r²SCAN+D3(BJ)-ATM run on monoclinic MoHgO4 in C2/c, monoclinic finished: total (electronic + ionic) dielectric constant = 12.1
PBEsol run on zincblende MgTe finished: total (electronic + ionic) dielectric constant = 7.9; vs experiment: MgTe (β, wurtzite, P63mc): static permittivity 6.1
PBEsol run on trigonal Sn2HfC3 in P3m1, trigonal finished: total (electronic + ionic) dielectric constant = 15.3
PBEsol run on triclinic Al2GaIn3P2As4 in P1, triclinic (remark: doubtful) finished: total (electronic + ionic) dielectric constant = 14.2